According to r2SCAN+rVV10, tetrakis(dimethylamido)titanium adsorbed on a full inhibitor layer of butanethiol (bound by BuSH → C4H9S* + ½ H2; 5.7 per nm²), less one molecule per cell, on bare ruthenium(0001) (1.57 nm² periodic slab model) has an interatomic distance of the closest molecule–inhibitor hydrogen–hydrogen pair of 2.19 angstrom, a height of the precursor Ti atom above the topmost heavy atom of the undisturbed layer of 2.7 angstrom and an adsorbate net charge from Bader analysis of 0.01 e.

At the r²SCAN level, an In atom (bonded to 5 O; 3.93 Å from the defect) at interstitial H (charge -1; as a hydroxyl; nearest metals Ga at 2.4 Å, Zn at 2.7 Å, In at 2.7 Å, Ga at 2.9 Å and Ga at 3.0 Å) in amorphous InGaZnO4 (remark: such values missed their lab check, which had only other elements; a learned potential made the glass; metals trap two of the electrons, and in HSE06 such forms are almost never as stable as charge +1; includes a lasting rearrangement of the glass) shows a quadrupole coupling constant C_Q of ¹¹⁵In of 108 MHz and a quadrupolar asymmetry parameter ηQ of 0.77.